[r2SCAN] Cu2Ti3O8 (C2/m): hole effective mass at 23 degrees from the crystallographic c direction = 3.1 m₀, hole mass 23° off the bc-plane normal = 8.5 m₀, hole effective mass along the b axis = 20 m₀
[r2SCAN] Sr2Zn4In3Ga (P-4m2): real part of the dielectric function at 633 nm = -7.2, imaginary part of the dielectric constant at a wavelength of 633 nm = 18
[r2SCAN shifted to the HSE06 gap] Ba3PbO4 (C2/m): absorption threshold for vertical transitions at α = 1 μm⁻¹ = 4.00 eV, calculated E_onset − Eg = 0.90 eV, absorption threshold for vertical transitions at α = 10 μm⁻¹ = 4.12 eV, coefficient of direct absorption for 589 nm light = 0.00 per μm, photovoltaic efficiency limit of a 0.5 μm film from direct optical transitions = 0.0 %
[r2SCAN+rVV10] C5H4BrNO3 (Pna21): electron density-of-states effective mass = 10 m₀, conduction band effective density of states Nc at 300 K = 7.9e+20 cm^-3, gap to the next-higher conduction band = 0.00 eV, hole effective mass mh* = 17 m₀, mdh* = 14 m₀, hole effective density of states (Nv) at 300 K = 1.4e+21 cm^-3
[r2SCAN] SrLa2Mg3 (P4/mmm): unscreened Drude plasma energy = 2.71 eV, minimum principal-axis bare plasma energy ħω_p,min = 2.44 eV, lowest-energy plasmon = 10.00 eV, LSPR quality factor −ε′/ε″ (λ = 633 nm) = 0.36, solar absorptance of an opaque sample = 39 %, T_lum (film thickness 10 nm) = 31 %
[r2SCAN+rVV10] Sr2MgAsP (Cmc21): arsenic 4s occupation number per atom = 1.8, occupied As 4s band centre relative to the VBM = -9.49 eV, arsenic 4p occupation number per atom = 5.0, occupied As 4p band centre relative to the VBM = -1.34 eV, phosphorus 3p occupation number per atom = 5.0, occupied P 3p band centre relative to the VBM = -1.55 eV
[r2SCAN+rVV10] La10Al5Br4 (I4/mcm): Bader partial charge averaged over La sites = 1.09 e, Bader partial charge averaged over Al sites = -1.53 e, Bader partial charge averaged over Br sites = -0.81 e
[r2SCAN+U] lithium cobalt arsenate (P21/m): hole effective mass along the b axis = 4.5 m₀, hole effective mass at 6 degrees from the crystallographic c direction = 4.7 m₀, hole mass 6° off the bc-plane normal = 43 m₀